initially bare TiN(100), after replacing 8.4 N per nm² by 2 O each (0.71 nm² cell) was studied in r2SCAN+rVV10 (remark: a rebuilt layer, which a real surface needn't reach; from a provisional projection), where its mean O-Ti ICOHP (added O bonded to 3 Ti) equals -4.14 eV and its mean O-Ti bond order ICOBI (added O bonded to 3 Ti) equals 0.61.